First-principles data

## Sb₂AsS₂ (No. 12), neutral Sb vacancy (5-fold site), simulation box of 30 atoms
rSCAN results
DOS within ~0.4 eV of E_F: 0.321 states/eV per atom

## IrCuAl4 (R-3m), Fe substituting for Ir, 1 in 4
r2SCAN results
DOS within ~0.4 eV of E_F: 0.384 states/eV per atom

## W₃NbSe₈ (No. 25), neutral Se vacancy (site 4 of 4), simulation box of 24 atoms
r²SCAN+rVV10 results
remark: doubtful: the average over energy may be far from the value at the Fermi level itself, and can even change the other way
DOS within ~0.4 eV of E_F: 0.156 states/eV per atom

## orthorhombic OsB2 (Pmmn)
WC results
DOS within ~0.4 eV of E_F: 0.223 states/eV per atom

## Na2CuTiS4 (P-6m2), neutral Cu vacancy, 32-atom cell
PBEsol results
DOS within ~0.4 eV of E_F: 0.609 states/eV per atom

## ordered Ba₀.₅Sr₀.₅O₁₀ (No. 89)
PBE+D3(BJ) results
DOS within ~0.4 eV of E_F: 0.589 states/eV per atom
E_mix (ref. BaO₁₀ and SrO₁₀, both P4/mcc): 1.099 meV atom⁻¹

## WMo₂NbSe₈ (No. 25)
rVV10 results
DOS within ~0.4 eV of E_F: 0.368 states/eV per atom
E_mix (ref. NbW₃Se₈ and NbMo₃Se₈, both Pmm2): -0.504 meV atom⁻¹

## Pd3Pb (Pm-3m)
LDA results
remark: doubtful
DOS within ~0.4 eV of E_F: 0.247 states/eV per atom

## GeSi4C4Sn (P3m1), neutral Si vacancy (site 3 of 4), 30-atom cell
GFN1-xTB (tight binding) results
DOS within ~0.4 eV of E_F: 0.261 states/eV per atom

## FeLiP (No. 129)
rev-vdW-DF2 results
remark: doubtful
DOS within ~0.4 eV of E_F: 0.483 states/eV per atom

## ordered ThAs₀.₂₅P₀.₇₅ (No. 229)
r2SCAN results
DOS within ~0.4 eV of E_F: 0.670 states/eV per atom
isotropic shear modulus μ (Hill approximation): 38.73 GPa
polycrystalline Young's modulus (Hill): 103.7 GPa
E_mix (ref. ThP and ThAs, both Pm-3m): 8.579 meV atom⁻¹
ν_H: 0.339
aggregate compressional wave velocity V_P: 4.010 km/s

## WTaTe₄ (No. 187), (0001) biaxial strain, ε_∥ = -3%
LDA+SOC results
remark: doubtful
DOS within ~0.4 eV of E_F: 0.487 states/eV per atom

## Ge₃C (No. 8), Sb on the Ge site (site 1 of 12), 1-in-36 replacement
LDA results
DOS within ~0.4 eV of E_F: 0.137 states/eV per atom

## Ag₆AsPO₈ (No. 195)
PW91 results
remark: doubtful
DOS within ~0.4 eV of E_F: 0.057 states/eV per atom

## Al (No. 225), neutral N interstitial, simulation box of 27 atoms
SCAN results
remark: doubtful: the k-mesh, or the interpolation on it, may be too coarse
DOS within ~0.4 eV of E_F: 0.363 states/eV per atom

## ordered Hf₀.₂Ti₀.₈N (No. 166)
PBE results
DOS within ~0.4 eV of E_F: 0.411 states/eV per atom

## ordered HfS₀.₅SeTe₀.₅ (No. 156), Cl on the S site, Cl doping level: 11.1%
rev-vdW-DF2 results
remark: doubtful
DOS within ~0.4 eV of E_F: 0.210 states/eV per atom

## SbNbS₄ (No. 187), W on the Nb site, W doping level: 25%
vdW-DF results
remark: doubtful
DOS within ~0.4 eV of E_F: 0.486 states/eV per atom

## Mo₂WNbS₈ (No. 1), As on the S site (site 5 of 8), 1-in-24 replacement
GFN1-xTB (tight binding) results
DOS within ~0.4 eV of E_F: 0.462 states/eV per atom

## ZrTi₂SSe₅ (No. 156)
PBE+D3(BJ) results
DOS within ~0.4 eV of E_F: 0.270 states/eV per atom

## ordered Hf₀.₂Ti₀.₈Se₂ (No. 164), neutral Se vacancy (site 2 of 5), simulation box of 45 atoms
PBE+D3(BJ) results
DOS within ~0.4 eV of E_F: 0.374 states/eV per atom

## TaMoS4 (P-6m2), N substituting for S (next to 3 Mo), 1 in 16
vdW-DF-C09 results
DOS within ~0.4 eV of E_F: 0.381 states/eV per atom

## PtHfSe₄ (No. 164), neutral Cu interstitial, simulation box of 24 atoms
LDA results
remark: doubtful
DOS within ~0.4 eV of E_F: 0.191 states/eV per atom

## MoAs (No. 194), neutral As vacancy, simulation box of 32 atoms
LDA results
DOS within ~0.4 eV of E_F: 0.580 states/eV per atom